Simulation summary

We ran r²SCAN on YRh2GeSi (I4mm) and found that its plasma frequency is 4.19 eV, its rms Fermi velocity is 4.80 ×10⁵ m/s, its resistivity times mean free path is 15.8 ×10⁻¹⁶ Ω m², its lowest plasma frequency is 3.58 eV, its highest plasma frequency is 5.19 eV and its resistivity times mean free path along best axis is 11.2 ×10⁻¹⁶ Ω m².